Formula; Space group; Method; Remark; Elastic stiffness c11 [GPa]; Elastic stiffness c12 [GPa]; Elastic stiffness c13 [GPa]; Elastic stiffness c33 [GPa]; Elastic stiffness c44 [GPa]
Cu2ClF; P4/mmm, tetragonal; SevenNet-l3i5 (machine-learned potential); doubtful: it relaxed to a cell whose proportions differ from the given one's by over 8%; 21.16; 23.94; 54.92; 227.3; -3.94
SnCdO2; P4mm, tetragonal; LDA+SOC; doubtful: the cell is unstable against strain in DFT; 56.94; 71.48; 18.49; 35.76; -32.03